Simulation summary

Q: What does r2SCAN give for Ca2Nb2O7 (space group P-1) (remark: without LO-TO splitting)?
A: The ω_max(Γ) is 867 cm^-1.

Q: What does r2SCAN+rVV10 give for La3CuSnSe7 (space group P63) (remark: without LO-TO splitting)?
A: The ω_max(Γ) is 264 cm^-1.

Q: What does r2SCAN+rVV10 give for half-Heusler ThRhSb (remark: without LO-TO splitting)?
A: The ω_max(Γ) is 152 cm^-1.

Task: estimate the r2SCAN result for Ru2SeS3 (space group P21) (remark: without LO-TO splitting).
Answer: ω_max(Γ) 403 cm^-1

Q: What does r2SCAN+rVV10 give for GaAl2Te3 (space group C2/m) (remark: without LO-TO splitting)?
A: The ω_max(Γ) is 422 cm^-1.

Q: What does r2SCAN give for triclinic tungsten trioxide (space group P-1, No. 2) (remark: without LO-TO splitting)?
A: The ω_max(Γ) is 1075 cm^-1.

Q: What does r2SCAN give for CuHfF6 (space group C2/m, No. 12) (remark: has imaginary modes; without LO-TO splitting)?
A: The ω_max(Γ) is 673 cm^-1.

Q: What does r2SCAN give for Cu2ZnIn2S5 (space group Cm, No. 8) (remark: without LO-TO splitting)?
A: The ω_max(Γ) is 351 cm^-1.

Task: estimate the r2SCAN result for MgBe2S3 (space group Cc, No. 9) (remark: without LO-TO splitting).
Answer: ω_max(Γ) 560 cm^-1

Q: What does r2SCAN give for PbCuAsO4 (space group P-1) (remark: without LO-TO splitting)?
A: The ω_max(Γ) is 821 cm^-1.

Task: estimate the r2SCAN result for CaCu2GeS4 (space group I-42m, No. 121) (remark: without LO-TO splitting).
Answer: ω_max(Γ) 393 cm^-1

Task: estimate the r2SCAN result for Tm(SeO3)F (space group P21/c) (remark: without LO-TO splitting).
Answer: ω_max(Γ) 842 cm^-1

Q: What does r2SCAN give for beta-zinc metaphosphate (remark: without LO-TO splitting)?
A: The ω_max(Γ) is 1325 cm^-1.

Q: What does r2SCAN give for Pd2F5 (space group C2/c) (remark: has imaginary modes; without LO-TO splitting)?
A: The ω_max(Γ) is 473 cm^-1.

Task: estimate the r2SCAN result for AgScHfS4 (space group Imma, No. 74) (remark: without LO-TO splitting).
Answer: ω_max(Γ) 367 cm^-1

Q: What does r2SCAN give for Ag2GeSiS4 (space group Pmn2_1, No. 31) (remark: without LO-TO splitting)?
A: The ω_max(Γ) is 524 cm^-1.